First-principles data

Formula	Space group	System	Method	Remark	Result	expt.
Sr7Ir4O19	P-1, No. 2	-	DFT-r2SCAN	-	ΔHf -1.99 eV atom⁻¹	-
(0001) 6R-tantalum(IV) sulfide surface	-	S-terminated, with Ta, S and S beneath and, on the other side, S-terminated, with Ta, S, S, Ta and S beneath	r2SCAN+rVV10	-	averaged surface energy E_surf 0.21 J/m^2; work of cleavage 26.3 meV/Å²; isotropic part of the mean tensile surface stress -0.1 N/m	-
CuScHfS4	Imma, No. 74	scandium-site vacancy (V_{Sc})	r2SCAN with HSE06 band edges	further charges may be stable	(-3/+1) defect level above the top of the valence band 0.26 eV; (-3/+1) defect level below the bottom of the conduction band 0.65 eV	-
(10-11) cesium nickel trifluoride surface	R-3m, No. 166	terminated by half a layer of CsF, with Cs beneath	r2SCAN+U	-	E − E_VBM of occupied surface states 0.30 eV; energy of the lowest unoccupied surface state below the CBM 0.78 eV; direction-averaged surface stress (tensile positive) 0.3 N/m	-
(110) CsCl-type caesium iodide surface	-	CsI-terminated, with CsI beneath, from the bulk band edges	DFT-HSE06	-	electron affinity χ 0.84 eV	CsI (Pm-3m): electron affinity 0.1 eV
strontium lutetium oxide	Cmcm, No. 63	O_{i} migration, ion charge: -2, path: the easiest	r2SCAN on a learned potential's paths	-	Em 0.34 eV	-
SrCd2Sb2	P-3m1	(0001) surface, ending in Cd over Sb	r2SCAN+rVV10	-	direction-averaged surface stress (tensile positive) 0.0 N/m	-
K4GeSe4	P-43n, No. 218	interstitial hydrogen atom (H_{i})	r2SCAN+rVV10 with HSE06 band edges	-	ZPL for capture of a valence-band hole (initial charge state 0) 2.06 eV; relaxation energy for hole capture in charge state 0 0.96 eV; avg. phonon energy (h⁺ capture at q = 0) 20 meV; lower bound on the Huang–Rhys factor S for hole capture in charge state 0 47.2; classical barrier ΔEb for non-radiative hole capture in the 0 charge state 0.32 eV; PL band maximum ħω_max for radiative capture of a VBM hole in charge state 0 1.11 eV	-